According to PBEsol, tantalum diffusion along the coincidence-site-lattice interface between rhodium (111) and nitrogen-terminated TiN(111) (matched at 16:13 surface cells, rotated by 13.9°, TiN strained by -0.4% and -0.4%) (remark: the same calculation in r2SCAN missed its lab check; an idealized interface) has a Q ∥ [-101] (incl. any defect formation) of 3.12 eV, a Q ∥ [1-21] (incl. any defect formation) of 3.12 eV, an activation energy in the easiest direction minus the bulk value of -0.93 eV and a Q_gb − Q_v + E_seg (minimum over directions, E_seg < 0 for segregation) of -2.12 eV.
At the rev-vdW-DF2 level, the band of the antisymmetric deformation of CH3 bonded to C (mixed with the scissor of CH2 bonded to C and N; 13 modes per cell) at the reacting site after the step O-H* + Hf(NEt2)4 → O-Hf(NEt2)3* + HNEt2 on α-cristobalite SiO2(101) with 4.9 single silanols per nm² (1.6 nm² cell) (remark: not checked against measurements; the product may have lower forms) shows an out-of-plane IR intensity per cell of 12 km/mol.
According to r2SCAN ΔSCF, a sulfur–fluorine defect pair (S(O)–F(O)) in baddeleyite-type hafnium oxide (charge -1, on the O site with 3 Hf at 2.04 to 2.14 Å, atom: Hf with 5 O at 2.12 to 2.21 Å, 1 F at 2.36 Å and 1 S at 2.36 Å, 2.2 Å from the defect) (remark: such values missed their lab check, which had only other elements; the frozen core may make Hf's shifts 10 to 20% too large; less sure, as charge may have moved towards the hole) has a Hf 4f core-level shift (CLS) referenced to the ideal bulk crystal of -1.65 eV and a final-state term of the Hf 4f CLS (referenced to the defect-free bulk) of -0.92 eV.
According to ωB97M-V/C-PCM//B3LYP-D4, the silicon nitride wet-etch step in which H2O cleaves the Si-N bond of the model cluster SiF3-NHSiH3 in aqueous solution (6 further explicit waters, in pure water, associative path) (remark: this method missed its lab check; the change with temperature is unreliable; rough, as its top isn't a saddle; ωB97M-V's Si-N barriers are far below those from measured etch rates) has a base-10 logarithm of the per-bond Eyring rate (s⁻¹) in neat water at 80 °C of 7.0 and a base-10 logarithm of the per-bond Eyring rate (s⁻¹) in neat water at 160 °C of 6.8.
According to r2SCAN molecular dynamics, one impact of a neutral 35 eV Ar atom on Mo(110)-(2×1)-O, 0.5 ML O in threefold hollow sites (incident along the normal, on a line that passes 0.97 Å from Mo 0.1 Å below the top and 1.70 Å from Mo at the top, slab at 0 K, depths below the host's highest atom, negative above it) (remark: one trajectory, not a mean) has a depth of the incident particle at 29.4 fs of -0.78 Å, a depth of the incident particle at 41.7 fs of -0.75 Å, a depth of the incident particle at 53.3 fs of -1.16 Å, a depth of the incident particle at 64.6 fs of -1.77 Å, a depth of the incident particle at 85.3 fs of -3.02 Å and a depth of the incident particle at 95.6 fs of -3.64 Å.
According to r2SCAN on HSE06 geometries, a germanium–beryllium defect pair (Ge(Al)–Be(Al)) in wurtzite aluminum nitride (#186) (charge +1, spin 1/2, about C1 symmetry, nucleus: N with 4 Al at 1.89 to 1.90 Å, 2.89 Å from the atom with the most spin) (remark: in a test radical the isotropic part was over 25% off the all-electron value) has an isotropic hyperfine parameter A_iso of ¹⁴N of 4.50 MHz and a ¹⁴N anisotropic hyperfine constant b (A∥ = a + 2b) of 2.91 MHz.
According to HSE06 (relaxed in HSE06) + transition-state theory with r2SCAN prefactors, interstitial H in amorphous InGaZnO4 (cooling rate of 270 × 10¹² K/s) (168-atom sample no. 4) (remark: a learned potential made the glass; the activation energy is too high, to judge by measurements) has a log10 of the diffusion pre-exponential factor D_0 in cm²/s, charge state +1, 100 to 400 °C of -1.7.
According to PBEsol, the band of the C-C stretch of CH3 bonded to C (mixed with the C-C stretch of CH2 bonded to C and Si; one mode per cell) at the reacting site after the step Si-H* + Si(nPr)Cl3 → Si-Si(nPr)Cl2* + HCl on H-passivated Si(100)-2×1 surface made up of H–Si–Si–H dimers (1.2 nm² cell) (remark: the product may have lower forms) has a vibrational frequency in the harmonic approximation of 1029 1/cm.